Computed values

trigonal BiSb₅Te₉ (P3m1, No. 156), neutral Bi antisite on the Sb site (Bi(Sb)) (site 1 of 5), pure-element reservoirs, 45-atom supercell
functional: rVV10
ΔE_f: -0.25 eV

monoclinic Hf₂Pt₂Se₅Te₃ (Pm, No. 6), neutral F interstitial (Fᵢ), pure-element reservoirs, 24-atom supercell
functional: r2SCAN+D3(BJ)
ΔE_f: -2.17 eV